LDA run on NbTaCN (R3m, No. 160) finished: volume = 11 Å³/atom
r2SCAN run on HfTiN2 (hafnium titanium nitride) (C2/m, No. 12), C2/m ordering finished: energy of formation = -2.0 eV/atom